gas-phase electron–SOBr<sub>2</sub> collision process yielding the SOBr⁺ fragment ion, a neutral Br atom and 2 free electrons by ωB97M-V//ωB97X-D3(BJ) (remark: not checked against measurements) → reaction threshold energy from thermochemistry at 0 K 10.88 eV
Cl⁻ formation from gaseous SiF<sub>2</sub>Cl by electron-induced ion-pair dissociation, leaving SiF<sub>2</sub>⁺ by B2GP-PLYP-D3(BJ)//ωB97X-D3(BJ) (remark: not checked against measurements) → reaction threshold energy from thermochemistry at 0 K 9.76 eV
gas-phase dissociative electron attachment e⁻ + BH(NEtMe) → BH + NEtMe⁻ by CCSD(T)//ωB97X-D3(BJ) (remark: not checked against measurements) → reaction threshold energy from thermochemistry at 0 K 3.89 eV
electron-impact ion-pair formation from gas-phase SiH<sub>3</sub>(OH) yielding SiH<sub>3</sub>⁺ and OH⁻ by r²SCAN-D4//ωB97X-D3(BJ) (remark: not checked against measurements) → reaction threshold energy from thermochemistry at 0 K 11.71 eV
gas-phase dissociative electron attachment e⁻ + MoMeCl2 → MoCl2 + CH3⁻ by B2GP-PLYP-D3(BJ)//ωB97X-D3(BJ) (remark: not checked against measurements) → reaction threshold energy from thermochemistry at 0 K 2.53 eV
Cl-loss channel forming Ti(NH<sub>2</sub>)<sub>2</sub>⁻ in DEA to gaseous TiCl(NH<sub>2</sub>)<sub>2</sub> by PBE0-D3(BJ)//ωB97X-D3(BJ) (remark: not checked against measurements) → reaction threshold energy from thermochemistry at 0 K 4.68 eV
dissociation of an isolated MoO<sub>2</sub>HCl molecule into MoO<sub>2</sub>H and Cl⁻ upon capture of a free electron by CCSD(T)//ωB97X-D3(BJ) (remark: not checked against measurements; some of this molecule's thresholds have a large triples correction) → reaction threshold energy from thermochemistry at 0 K 0.99 eV
gas-phase ion-pair formation e⁻ + Mg(OMe)2 → Mg(OMe)⁺ + OCH3⁻ + e⁻ by r²SCAN-D4//ωB97X-D3(BJ) (remark: not checked against measurements) → reaction threshold energy from thermochemistry at 0 K 9.81 eV
gas-phase dissociative ionization e⁻ + SiH2Me2 → SiH2Me⁺ + CH3 + 2 e⁻ by B2GP-PLYP-D3(BJ)//ωB97X-D3(BJ) (remark: not checked against measurements) → reaction threshold energy from thermochemistry at 0 K 11.02 eV
the gas-phase dissociative ionization e⁻ + Ga(MeCp) → Ga⁺ + MeCp + 2 e⁻ by B2GP-PLYP-D3(BJ)//ωB97X-D3(BJ) (remark: not checked against measurements) → reaction threshold energy from thermochemistry at 0 K 9.58 eV
gas-phase dissociative ionization e⁻ + HfF4(NCMe) → HfF4 + MeCN⁺ + 2 e⁻, NCMe: acetonitrile by ωB97M-V//ωB97X-D3(BJ) (remark: not checked against measurements) → reaction threshold energy from thermochemistry at 0 K 12.68 eV
gas-phase dissociative electron attachment e⁻ + BF3(OMe2) → BF3⁻ + Me2O by B2GP-PLYP-D3(BJ)//ωB97X-D3(BJ) (remark: not checked against measurements) → reaction threshold energy from thermochemistry at 0 K 1.17 eV